First-principles data

According to DFT-r2SCAN, the AuPd3Mg4(10-11) surface (R-3m) (terminated by Au over Mg and, on the other side, terminated by Mg over Pd, Mg, Pd, Mg and Pd) has an avg. surface energy γs of 1.36 J m⁻² and an isotropic part of the mean tensile surface stress of 1.1 N/m.